GeAsSe (#52), +4.5% uniaxial strain along [100] by r2SCAN+D3(BJ) → longest Se–neighbour distance in the first coordination sphere 2.385 Å, avg. transverse strain ε<sub>T</sub> -1.728 %